DFT results

- TiSnPt2Se8 (space group Cm), sheet, 3 layers: rVV10 cleavage energy 0.4 J/m²